First-principles data

Crystal	Space group	Case	Functional	Remark	Result
ordered Ga₀.₅Al₀.₅P₀.₅As₀.₅	R3m, #160	-	PBEsol	-	theoretical largest energy gap near the Fermi level 1.157 eV; theoretical energy gap between occupied and unoccupied states 1.157 eV
B2NAs	P1	-	GFN1-xTB (tight binding)	-	atomic volume 11 Å3/atom
wurtzite InN	P63mc	(11-20) surface, 5.3 Å film	PBEsol	-	average distance from each atom to its closest neighbor 2.087 Å; slab thickness between the outermost nuclei 3.624 Å; minimum distance between any two atoms 2.060 Å
PdPtS₂	I4₁22, #98	-	r2SCAN	-	incompressibility 127 GPa
Ni₂SiO₄ spinel	-	substitutional Bi impurity at the Si site (Bi_Si), 1 of 4 replaced	LDA	doubtful: it includes the strain energy of another functional's geometry	ΔE_sub 6.5 eV
Na₂HF	P4/mmm, #123	-	rev-vdW-DF2	-	incompressibility 36 GPa
ordered W₀.₈Mo₀.₂(0001) surface	R3̄m, #166	slab thickness = 13.6 Å	PBEsol	-	average DOS within approximately ±0.2 eV of the Fermi level 0.564 states/eV per atom
WSiGe	Pmmn	Re substituting for W (next to 6 Ge and 4 Si), 1 in 8	PBE	-	ΔE_sub 0.1 eV
Hf₂N₂S	P6₃/mmc, #194	-	SevenNet-l3i5 (machine-learned potential)	-	enthalpy of formation -1.8 eV per atom
Mg3SiGe2N6	P31m	-	PBEsol	doubtful	nearest-neighbor distance averaged over Ge atoms 1.755 Å
ordered SnS₀.₅Se₁.₅	P2₁/m, #11	atomically thin sheet, 2 monolayers	PBE0@PBE	-	electron affinity 4.7 eV
Cu2ZnGeTe4	I-4	Li substituting for Zn, 1 in 5	r²SCAN+rVV10	doubtful	ΔE_sub -0.7 eV
HfPtS4	P2/m	sheet, 2 layers	LDA	-	electron affinity 5.4 eV
CoAlO3	R-3	(11-20) surface, 9.6 Å film	PBE+U	-	theoretical minimum vertical band gap 0.691 eV
Cd4Zn4Se3Te5	Pm	-	GLLB-SC	-	orientationally averaged effective hole mass (harmonic average) 0.232 m₀
KMgH3	Pm-3m	Rb substituting for K, 1 in 8	PBEsol	doubtful	ΔE_sub 0.1 eV